| Formula | Symmetry | Theory | Result |
|---|---|---|---|
| TlCsTeF6 | P3 | r2SCAN shifted to the HSE06 gap | onset of direct absorption at 1 per μm 5.78 eV; calculated onset above band gap 0.33 eV; onset of direct absorption at 10 per μm 5.90 eV; direct absorption at 589 nm 0.00 per μm; efficiency of an ideal solar cell 0.5 μm thick by direct absorption 0.0 % |
| Mg2SiSe4 | I-42m | r2SCAN+rVV10 | formation energy -1.0 eV per atom |